Compound & Symmetry & Functional & 300 K mean free path of conduction electrons [nm] \\
\hline
ScNi2Ga & Fm-3m & phonons alone in PBEsol, at 300 K & 5.1 \\
La2SnSbTe2 & P-4m2 & phonons alone in PBEsol, at 300 K & 4.9 \\
CuBe2AlB2 & P-4m2 & phonons alone in PBEsol, at 300 K & 12.6 \\
LaRhH3 & Pm-3m & phonons alone in PBEsol, at 300 K & 6.7 \\
Zr2CdC & P63/mmc & phonons alone in r2SCAN, at 300 K & 6.4 \\
YRh2 & Fd-3m & phonons alone in PBEsol, at 300 K & 6.8 \\
RhIrAl2 & Fm-3m & phonons alone in r2SCAN, at 300 K & 62.2 \\
CsLa2Te3 & P-3m1 & phonons alone in PBEsol, at 300 K & 5.6 \\